Calculated properties

At the r2SCAN level, intermetallic V9Mn4Ru11 (space group Cmmm) shows a nearest neighbours (V–Ru) of 2.49 Å and a nearest neighbours (V–Mn) of 2.57 Å. At the r2SCAN level, intermetallic ZrAuZnSn (space group Pmmm) shows a nearest neighbours (Au–Zn) of 2.95 Å and a nearest neighbours (Zr–Sn) of 2.95 Å. According to r2SCAN, Li6NI3 (space group I4/m) has a nearest neighbours (Li–N) of 1.92 Å and a nearest neighbours (Li–I) of 2.86 Å. According to r2SCAN, TiVWAl (space group F-43m) has a nearest neighbours (Ti–Al) of 2.70 Å, a nearest neighbours (Ti–W) of 2.70 Å and a nearest neighbours (V–W) of 2.70 Å. At the r2SCAN level, Ag6Au2Se3S (space group C2) shows a nearest neighbours (Au–S) of 2.36 Å, a nearest neighbours (Au–Se) of 2.47 Å, a nearest neighbours (Ag–S) of 2.65 Å and a nearest neighbours (Ag–Se) of 2.73 Å. At the r2SCAN level, intermetallic TiSnBi (space group Fddd) shows a nearest neighbours (Ti–Ti) of 2.87 Å, a nearest neighbours (Ti–Sn) of 2.92 Å and a nearest neighbours (Ti–Bi) of 2.98 Å. According to r2SCAN+rVV10, C14H15BrO (space group P2_1) has a nearest neighbours (C–H) of 1.08 Å, a nearest neighbours (C–O) of 1.23 Å, a nearest neighbours (C–C) of 1.34 Å and a nearest neighbours (C–Br) of 1.90 Å. At the r2SCAN level, intermetallic V3NiPt4 (space group Pmmm) shows a nearest neighbours (V–Pt) of 2.68 Å and a nearest neighbours (Ni–Pt) of 2.70 Å.